{"formula": "(0001) Ag1 S1 Se1 Y1 surface", "sg": "R3̄m, No. 166", "case": "d_slab = 10.9 Å", "xc": "DFT (LDA)", "electron affinity [eV]": 4.92}